Relaxed structures from a DFT study of AlH(CH3)2 adsorbed on Al/Sc-terminated Al3Sc(111) precovered with 2.5 (MeCp) per nm²

They can include metastable forms and reference structures, such as a clean host or a free molecule. Learned potentials proposed many of the starting structures, and made any amorphous part.

A slab (Al85C32H42Sc28), relaxed in rev-vdW-DF2 with the first 56 atoms held:
187
Lattice="15.3199 0 0 -7.66 13.2674 0 0 0 30" pbc="T T F"
Sc 0 0 6
Al 7.66 0 6
Al 2.736 0.948 6
Al 10.396 0.948 6
Sc 5.471 1.895 6
Al 13.131 1.895 6
Al 0.547 2.843 6
Al 8.207 2.843 6
Al 3.283 3.791 6
Sc 10.943 3.791 6
Al -1.641 4.738 6
Al 6.019 4.738 6
Sc 1.094 5.686 6
Al 8.754 5.686 6
Al -3.83 6.634 6
Al 3.83 6.634 6
Al -1.094 7.581 6
Sc 6.566 7.581 6
Al 1.641 8.529 6
Al 9.301 8.529 6
Sc -3.283 9.477 6
Al 4.377 9.477 6
Al -0.547 10.424 6
Al 7.113 10.424 6
Al -5.471 11.372 6
Sc 2.189 11.372 6
Al -2.736 12.32 6
Al 4.924 12.32 6
Al 6.019 0.316 8.364
Al 13.678 0.316 8.364
Al 1.094 1.264 8.364
Sc 8.754 1.264 8.364
Al 3.83 2.211 8.364
Al 11.49 2.211 8.364
Sc -1.094 3.159 8.364
Al 6.566 3.159 8.364
Al 1.641 4.107 8.364
Al 9.301 4.107 8.364
Sc 4.377 5.054 8.364
Al 12.037 5.054 8.364
Al -0.547 6.002 8.364
Al 7.113 6.002 8.364
Al 2.189 6.95 8.364
Sc 9.848 6.95 8.364
Al -2.736 7.897 8.364
Al 4.924 7.897 8.364
Sc 0 8.845 8.364
Al 7.66 8.845 8.364
Al -4.924 9.793 8.364
Al 2.736 9.793 8.364
Al -2.189 10.74 8.364
Sc 5.471 10.74 8.364
Al 0.547 11.688 8.364
Al 8.207 11.688 8.364
Sc -4.377 12.636 8.364
Al 3.283 12.636 8.364
Sc 12.039 0.631 10.713
Sc 2.204 2.505 10.734
Sc 7.684 4.447 10.736
Sc -2.179 6.315 10.689
Al 8.254 7.288 10.739
Sc 3.27 8.22 10.727
Al 5.995 9.193 10.737
Sc 8.732 10.108 10.689
Sc -1.073 12.02 10.692
Al 4.406 0.612 10.837
Al -0.545 1.568 10.826
Al 7.101 1.589 10.809
Al 9.859 2.539 10.828
Al 4.945 3.463 10.829
Al 12.567 3.484 10.798
Al 0.029 4.447 10.809
Al 2.73 5.382 10.826
Al 10.422 5.394 10.846
Al 5.437 6.281 10.766
Al -4.361 8.263 10.792
Al -1.67 9.186 10.838
Al 1.048 10.08 10.767
Al -3.828 11.03 10.779
Al 3.861 11.047 10.754
Al 6.57 12.017 10.819
Al -6.039 12.915 10.809
Al 1.636 12.997 10.756
Al 0.532 7.27 10.866
Al 2.74 0.805 13.034
Al -1.615 4.702 13.041
Sc 6.566 7.606 13.021
Sc 2.179 11.374 13.041
Al 13.129 1.977 13.085
Al 8.191 2.764 13.084
Al 0.497 2.874 13.068
Al 3.339 3.861 13.097
Al 8.748 5.849 13.099
Al -3.803 6.846 13.08
Al 1.579 8.623 13.147
Al 7.046 10.378 13.091
Al -5.37 11.284 13.133
Al -2.776 12.126 13.081
Al 0.079 13.261 13.128
Al 10.376 0.918 13.174
Al 6.023 4.793 13.182
Al 3.908 6.622 13.152
Al -1.182 7.711 13.158
Al 4.374 9.49 13.241
Al 4.864 12.249 13.152
Al 9.317 8.563 13.252
Al -0.577 10.432 13.254
Sc 5.438 1.866 13.604
Sc 10.891 3.851 13.551
Sc 7.631 13.23 13.601
Sc 1.11 5.736 13.654
Sc -3.294 9.478 14.42
C 10.013 5.112 15.537
H 9.405 6.016 15.53
H 3.572 0.15 15.593
C 4.386 0.866 15.647
C 5.771 0.547 15.695
C 9.522 3.787 15.702
C 11.43 5.064 15.67
H -3.229 5.926 15.689
H -1.457 12.817 15.67
C 0.807 0.774 15.811
C -0.58 1.073 15.786
H -1.02 2.065 15.809
C 4.257 2.267 15.84
H 8.473 3.518 15.758
C -0.113 5.576 15.829
C 6.372 13.11 15.827
H 1.617 1.494 15.871
C 6.48 1.755 15.945
H 3.319 2.806 15.948
C 11.792 3.717 15.934
C 0.922 4.604 15.886
C 2.16 5.297 15.949
H -1.18 5.371 15.857
C 0.495 6.86 15.858
H -0.019 7.816 15.904
H 2.617 8.743 15.933
H 7.663 9.892 15.931
C 7.312 12.044 15.923
C -6.714 12.629 15.884
H 5.294 12.985 15.911
H 9.732 0.935 16
C 10.617 2.921 15.976
H 0.784 3.53 15.967
H 5.311 4.984 15.973
C 1.904 6.695 15.96
H 3.907 7.522 16.013
H 5.954 10.367 16.028
H -5.777 12.092 16.002
H 7.548 1.811 16.128
C 5.551 2.823 16.056
H 3.141 4.855 16.089
H -0.122 10.133 16.119
H 12.794 3.366 16.17
C 2.884 7.758 16.348
C 6.972 10.645 16.342
H 11.463 0.982 16.389
C 10.516 1.524 16.502
H 10.614 7.558 16.504
C -4.066 8.434 16.528
H -5.545 10.094 16.543
C 5.815 4.207 16.57
H 6.884 4.456 16.583
C -2.649 8.439 16.61
C -4.508 9.777 16.551
C -3.362 10.611 16.648
H -2.014 7.56 16.684
C -2.204 9.788 16.704
H -3.359 11.694 16.747
C -0.801 10.25 16.982
H -0.791 11.313 17.263
H 2.906 7.856 17.448
H 7.016 10.574 17.444
H 10.277 1.548 17.58
H 5.446 4.293 17.607
H -0.368 9.681 17.82
H 7.954 6.953 18.071
H 8.823 5.428 18.265
C 8.595 6.382 18.768
H 9.535 6.947 18.868
H 6.415 3.894 19.997
H 5.284 5.201 20.367
Al 7.661 6.127 20.477
C 6.259 4.765 20.651
H 6.145 4.403 21.683
H 7.988 7.08 21.716

A slab (Al85C32H42Sc28), relaxed in rev-vdW-DF2 with the first 56 atoms held:
187
Lattice="15.3199 0 0 -7.66 13.2674 0 0 0 30" pbc="T T F"
Sc 0 0 6
Al 7.66 0 6
Al 2.736 0.948 6
Al 10.396 0.948 6
Sc 5.471 1.895 6
Al 13.131 1.895 6
Al 0.547 2.843 6
Al 8.207 2.843 6
Al 3.283 3.791 6
Sc 10.943 3.791 6
Al -1.641 4.738 6
Al 6.019 4.738 6
Sc 1.094 5.686 6
Al 8.754 5.686 6
Al -3.83 6.634 6
Al 3.83 6.634 6
Al -1.094 7.581 6
Sc 6.566 7.581 6
Al 1.641 8.529 6
Al 9.301 8.529 6
Sc -3.283 9.477 6
Al 4.377 9.477 6
Al -0.547 10.424 6
Al 7.113 10.424 6
Al -5.471 11.372 6
Sc 2.189 11.372 6
Al -2.736 12.32 6
Al 4.924 12.32 6
Al 6.019 0.316 8.364
Al 13.678 0.316 8.364
Al 1.094 1.264 8.364
Sc 8.754 1.264 8.364
Al 3.83 2.211 8.364
Al 11.49 2.211 8.364
Sc -1.094 3.159 8.364
Al 6.566 3.159 8.364
Al 1.641 4.107 8.364
Al 9.301 4.107 8.364
Sc 4.377 5.054 8.364
Al 12.037 5.054 8.364
Al -0.547 6.002 8.364
Al 7.113 6.002 8.364
Al 2.189 6.95 8.364
Sc 9.848 6.95 8.364
Al -2.736 7.897 8.364
Al 4.924 7.897 8.364
Sc 0 8.845 8.364
Al 7.66 8.845 8.364
Al -4.924 9.793 8.364
Al 2.736 9.793 8.364
Al -2.189 10.74 8.364
Sc 5.471 10.74 8.364
Al 0.547 11.688 8.364
Al 8.207 11.688 8.364
Sc -4.377 12.636 8.364
Al 3.283 12.636 8.364
Sc 12.04 0.631 10.716
Sc 2.206 2.504 10.733
Sc 7.681 4.447 10.734
Sc -2.179 6.314 10.693
Al 8.255 7.286 10.74
Sc 3.268 8.221 10.729
Al 5.994 9.192 10.736
Sc 8.732 10.107 10.69
Sc -1.073 12.022 10.692
Al 4.405 0.611 10.836
Al -0.543 1.569 10.829
Al 7.103 1.591 10.81
Al 9.858 2.54 10.831
Al 4.942 3.466 10.827
Al 12.564 3.484 10.799
Al 0.03 4.446 10.811
Al 2.728 5.383 10.822
Al 5.434 6.283 10.763
Al -4.364 8.261 10.8
Al -1.671 9.189 10.83
Al 1.048 10.083 10.765
Al -3.83 11.03 10.776
Al 3.859 11.048 10.751
Al 6.569 12.017 10.82
Al -6.041 12.914 10.806
Al 1.636 12.998 10.755
Al 10.421 5.394 10.852
Al 0.531 7.272 10.865
Al 2.733 0.796 13.033
Al -1.616 4.697 13.038
Sc 6.566 7.603 13.018
Sc 2.179 11.375 13.04
Al 13.132 1.978 13.087
Al 8.195 2.77 13.09
Al 0.507 2.873 13.076
Al 3.328 3.867 13.095
Al 8.744 5.845 13.1
Al -3.803 6.85 13.095
Al 1.578 8.629 13.143
Al 7.046 10.374 13.086
Al -5.368 11.279 13.138
Al -2.775 12.114 13.077
Al 4.861 12.246 13.15
Al 0.081 13.264 13.123
Al 10.376 0.923 13.179
Al 6.016 4.794 13.175
Al 3.906 6.621 13.152
Al -1.195 7.726 13.15
Al 4.373 9.49 13.242
Al 9.322 8.561 13.259
Al -0.58 10.433 13.254
Sc 5.434 1.862 13.573
Sc 10.895 3.857 13.579
Sc 1.102 5.744 13.648
Sc 7.628 13.223 13.603
Sc -3.291 9.48 14.456
H 3.545 0.163 15.576
C 4.367 0.871 15.619
C 10.012 5.104 15.581
H 9.378 5.991 15.562
C 5.749 0.538 15.669
C 11.432 5.096 15.686
H -3.252 5.977 15.693
H -1.49 12.803 15.656
C 0.749 0.785 15.827
C 14.671 1.029 15.786
H -1.127 2.003 15.81
C 4.253 2.275 15.802
H 8.525 3.464 15.832
C 9.563 3.767 15.758
H -1.242 5.501 15.808
C -0.168 5.661 15.798
C 0.49 6.922 15.826
C 6.351 13.039 15.817
H 1.531 1.536 15.898
C 6.471 1.74 15.907
H 3.319 2.822 15.905
C 11.838 3.761 15.947
C 0.826 4.65 15.892
H 0.012 7.898 15.856
H 2.686 8.715 15.92
H 7.719 9.866 15.859
C 7.331 12.011 15.922
C -6.718 12.646 15.898
H 5.278 12.872 15.894
H 9.895 0.909 16.005
C 5.553 2.82 16.008
C 10.686 2.934 16.012
H 0.642 3.583 15.98
H 5.189 4.958 16.035
C 2.088 5.293 15.973
C 1.889 6.7 15.962
H -5.764 12.144 16.031
H 7.541 1.784 16.089
H 3.047 4.813 16.14
H 3.923 7.445 16.055
H 6.013 10.308 16.066
H -0.197 10.368 16.111
H 12.853 3.443 16.169
H 6.872 4.517 16.333
C 7.042 10.597 16.328
C 2.903 7.728 16.358
H 11.606 1.04 16.468
C 10.63 1.533 16.538
C 5.834 4.204 16.51
H 10.623 7.573 16.547
H -5.557 10.108 16.537
C -4.066 8.457 16.578
C -4.519 9.796 16.569
C -2.649 8.478 16.681
C -3.382 10.642 16.668
H -2.002 7.607 16.767
C -2.218 9.831 16.756
H -3.393 11.726 16.753
C -0.819 10.31 17.023
H 7.153 10.499 17.423
H 2.901 7.844 17.456
H -0.832 11.314 17.472
H 10.343 1.547 17.604
H 5.657 4.249 17.599
H -0.305 9.638 17.726
H -4.65 10.015 19.441
H -0.788 10.111 20.12
H -3.882 11.416 20.197
C -4.289 10.415 20.405
H -0.435 8.619 21.033
C -1.044 9.535 21.022
H -5.175 10.529 21.049
Al -2.968 9.179 21.155
H -3.471 7.852 21.894
H -0.712 10.142 21.883

A slab (Al84C30H35Sc28), relaxed in rev-vdW-DF2 with the first 56 atoms held:
177
Lattice="15.3199 0 0 -7.66 13.2674 0 0 0 27.5" pbc="T T F"
Sc 0 0 6
Al 7.66 0 6
Al 2.736 0.948 6
Al 10.396 0.948 6
Sc 5.471 1.895 6
Al 13.131 1.895 6
Al 0.547 2.843 6
Al 8.207 2.843 6
Al 3.283 3.791 6
Sc 10.943 3.791 6
Al -1.641 4.738 6
Al 6.019 4.738 6
Sc 1.094 5.686 6
Al 8.754 5.686 6
Al -3.83 6.634 6
Al 3.83 6.634 6
Al -1.094 7.581 6
Sc 6.566 7.581 6
Al 1.641 8.529 6
Al 9.301 8.529 6
Sc -3.283 9.477 6
Al 4.377 9.477 6
Al -0.547 10.424 6
Al 7.113 10.424 6
Al -5.471 11.372 6
Sc 2.189 11.372 6
Al -2.736 12.32 6
Al 4.924 12.32 6
Al 6.019 0.316 8.364
Al 13.678 0.316 8.364
Al 1.094 1.264 8.364
Sc 8.754 1.264 8.364
Al 3.83 2.211 8.364
Al 11.49 2.211 8.364
Sc -1.094 3.159 8.364
Al 6.566 3.159 8.364
Al 1.641 4.107 8.364
Al 9.301 4.107 8.364
Sc 4.377 5.054 8.364
Al 12.037 5.054 8.364
Al -0.547 6.002 8.364
Al 7.113 6.002 8.364
Al 2.189 6.95 8.364
Sc 9.848 6.95 8.364
Al -2.736 7.897 8.364
Al 4.924 7.897 8.364
Sc 0 8.845 8.364
Al 7.66 8.845 8.364
Al -4.924 9.793 8.364
Al 2.736 9.793 8.364
Al -2.189 10.74 8.364
Sc 5.471 10.74 8.364
Al 0.547 11.688 8.364
Al 8.207 11.688 8.364
Sc -4.377 12.636 8.364
Al 3.283 12.636 8.364
Sc 12.052 0.668 10.735
Al -0.529 1.637 10.746
Sc 2.195 2.514 10.703
Sc 7.633 4.418 10.713
Sc -2.203 6.331 10.68
Al 5.422 6.3 10.745
Sc 3.306 8.245 10.708
Al 6.034 9.181 10.723
Sc 8.755 10.105 10.724
Sc -1.089 11.982 10.705
Al -5.982 12.935 10.733
Al 4.394 0.641 10.815
Al 7.1 1.564 10.834
Al 9.845 2.526 10.841
Al 4.894 3.475 10.84
Al 10.389 5.332 10.791
Al 2.706 5.406 10.788
Al 0.564 7.241 10.754
Al 8.262 7.249 10.754
Al -4.375 8.218 10.829
Al -1.641 9.146 10.836
Al 1.119 10.098 10.835
Al -3.824 11.04 10.812
Al 3.823 11.084 10.844
Al 6.541 11.979 10.765
Al 1.638 12.914 10.802
Al 12.591 3.509 10.853
Al 0.031 4.451 10.858
Sc 0.024 0.003 13.029
Al 11.411 6.554 13.046
Sc 6.574 7.578 13.022
Al 10.31 0.848 13.064
Al 2.69 0.881 13.082
Al 13.291 1.922 13.11
Al 8.189 2.779 13.091
Al 3.126 3.97 13.08
Al -1.545 4.783 13.141
Al 5.942 4.835 13.086
Al -0.967 7.501 13.074
Al 1.59 8.341 13.079
Al 9.251 8.461 13.144
Al 4.54 9.471 13.068
Al -0.482 10.357 13.087
Al -5.474 11.435 13.135
Al -2.776 12.327 13.082
Al 8.749 5.708 13.168
Al 3.792 6.637 13.241
Al 5.02 12.347 13.174
Al 0.036 13.255 13.17
Al 0.568 2.867 13.282
Al 7.142 10.425 13.29
Sc -3.294 9.451 13.546
Sc 5.399 1.967 13.557
Sc 10.957 3.693 13.598
Sc 2.275 11.246 13.681
Sc 1.026 5.657 14.394
H 10.735 1.067 15.521
H 2.683 8.543 15.474
H 2.952 1.394 15.641
C 3.984 1.745 15.624
C 10.89 2.14 15.57
H 13.124 2.297 15.637
C 12.154 2.792 15.618
C 4.39 3.11 15.615
H 3.733 3.974 15.601
H -3.248 6.999 15.607
C -3.257 8.085 15.635
C 2.621 9.622 15.601
H 4.782 10.22 15.601
H 7.499 4.522 15.686
H -1.083 8.595 15.696
C -2.117 8.928 15.689
C 3.732 10.505 15.651
C 5.151 0.957 15.83
C 9.888 3.112 15.841
C 5.792 3.177 15.837
C -4.412 8.908 15.781
C -2.571 10.266 15.847
C 6.256 1.838 15.942
C 11.913 4.165 15.916
H 9.256 6.141 15.946
H 9.883 8.559 15.892
C -3.993 10.254 15.943
C 1.455 10.374 15.915
H -4.616 12.335 15.944
H 8.831 2.905 15.975
H 5.963 5.317 16.042
H 0.448 9.984 16.035
H -1.927 11.129 16.003
C 3.246 11.797 15.992
H -2.482 13.149 15.966
C 10.518 4.36 16.094
H -2.641 4.906 16.119
H 7.272 1.543 16.172
C 6.551 4.408 16.23
H 3.999 6.553 16.215
H -5.93 11.17 16.191
C 1.84 11.711 16.187
H 3.875 12.656 16.213
H -0.616 3.806 16.366
H -1.302 6.434 16.398
C -4.871 11.374 16.41
H -0.073 12.666 16.424
C 0.057 4.654 16.45
C -0.3 6.023 16.457
C 1.462 4.573 16.621
C 0.886 6.782 16.624
H 8.982 0.487 16.66
H 2.025 3.648 16.721
C 9.865 5.579 16.676
C 1.986 5.889 16.746
H 0.942 7.861 16.741
C 0.952 12.734 16.815
C 3.395 6.275 17.097
H 10.616 6.267 17.084
H 6.785 4.373 17.309
H 9.198 5.289 17.502
H -4.77 11.495 17.502
H 3.912 5.447 17.603
H 3.398 7.142 17.775
H 0.902 12.569 17.906
